DFT results

crystal; space group; functional; result
BaMg2P2; I4/mmm; PET-OMAD-S (machine-learned potential); "G_VRH 28.15 GPa; aggregate Young's modulus Y (VRH) 70.03 GPa; C11 121.2 GPa; C12 7.78 GPa; C13 15.91 GPa; C33 90.80 GPa"
ordered Mg0.5Cd0.5Te; I-42d; PBEsol; "G_VRH 12.63 GPa; aggregate Young's modulus Y (VRH) 34.16 GPa; C11 48.55 GPa; C12 33.35 GPa; C13 33.49 GPa"